rhombohedral graphite (C) was studied in BEEF-vdW (remark: doubtful: it relaxed to a cell whose proportions differ from the given one's by over 8%; without LO-TO splitting), where its ω_max(Γ) equals 1560 cm^-1. As measured, C (diamond, Fd-3m) has a highest zone-centre phonon of 1332 cm⁻¹ (single crystal, T2g, Raman).
Within optPBE-vdW, GaZnCuIr [#119] is found to have a DOS near EF (about ±0.2 eV) of 0.331 states/eV per atom and an average Fermi velocity of 7.000 10⁵ m/s.
gamma-H2CdO2 was studied in GGA-PBEsol, where its orientationally averaged electronic relative permittivity εr,∞ equals 3.650 and its zero-frequency electronic refractive index (directional average) equals 1.911. As measured, H2CdO2 (P-3m1) has a refractive index of 1.7 (at 589 nm, least principal value).
Within PET-MAD-S 1.6 (machine-learned potential), B5N2As3 [Imm2] (remark: without LO-TO splitting) is found to have an ω_max(Γ) of 950 cm^-1.
Hg4C4PN7 [#1] was studied in rVV10, where its average volume per atom equals 17.2 A^3/atom.
BaAl2Se2Te2 [Cccm] was studied in r²SCAN, where its lattice constant a equals 6.520 Å, its b lattice parameter equals 11.89 Å, its lattice constant c equals 11.93 Å, its mass density equals 4.341 g/cm³, its ⟨dNN⟩ equals 2.625 Å and its minimum first-shell coordination distance d_min of Ba equals 3.530 Å.
InPCl6 [#149] was studied in rVV10, where its average volume per atom equals 25.5 A^3/atom.
SnScMg2 [#123] was studied in r²SCAN, where its lattice constant a equals 4.356 Å, its lattice constant c equals 4.568 Å, its mass density equals 4.066 g/cm³, its ⟨dNN⟩ equals 3.080 Å, its minimum first-shell coordination distance d_min of Sc equals 3.080 Å and its maximum distance from Sc to its first-shell neighbors equals 3.156 Å.